DFT results

Crystal & Symmetry & Case & Method & Remark & Result \\
\hline
Ca2AgGa6Sn & P-4m2 & neutral Sn-on-Ga antisite (site 3 of 4), 30-atom cell & SG4 & - & average DOS within approximately ±0.4 eV of the Fermi level 0.281 states/eV per atom \\
Na$_{6}$CdGe$_{2}$ & C2/m & (010)-oriented surface, 10.4 Å film & HSE12s & - & theoretical bandgap energy 0.0 eV \\
Cu4Ge2SeS5 & P1 & - & LDA & doubtful: it includes the strain energy of another functional's geometry & ΔE$_{mix}$ vs. Cc Cu$_{2}$GeSe$_{3}$ and Cc Cu$_{2}$GeS$_{3}$ 7.783 meV atom⁻¹ \\
ZrSnS$_{3}$Se & Cm & freestanding sheet, 2 layers & rev-vdW-DF2 & - & energy of cleavage 0.4 J/m2 \\
Ir$_{4}$SeO$_{7}$ & P1 & far pair & r2SCAN+D3(BJ) & doubtful: it includes the strain energy of another functional's geometry & E(pair) − E(isolated defects) -0.848 eV \\
TiRhCuAl & F-43m & neutral Ti vacancy, 32-atom cell & LDA & - & average DOS within approximately ±0.4 eV of the Fermi level 0.734 states/eV per atom \\
Y3Ir2Ga9 & C2/m & neutral Y-on-Ir antisite, 28-atom cell & r²SCAN & - & average DOS within approximately ±0.4 eV of the Fermi level 0.314 states/eV per atom \\
Sc3S2 & R-3m & - & r²SCAN & - & unit-cell parameter a 3.592 Å; lattice constant c 26.30 Å; density 3.373 g/cm^3; nearest-neighbor distance averaged over all atoms 2.587 Å; minimum interatomic distance 2.583 Å \\